We ran PBEsol on hafnium ruthenium germanide (HfRu2Ge) in P4/mmm, No. 123 and found that its bulk modulus B0 is 232 GPa.
We ran HSE06 on intermetallic MnSn4 in Im-3m, No. 229 and found that its bulk modulus B0 is 50 GPa.